Crystal	Symmetry	System	Functional	E(ε) − E(0) [meV/atom]	Uniaxial tensile stress (negative in compression) [GPa]
ordered Mg<sub>0.25</sub>Zn<sub>0.75</sub>O	No. 38	uniaxial strain ∥ [010]: -2%	CHGNet 0.3.0 (machine-learned potential)	1.274	-1.697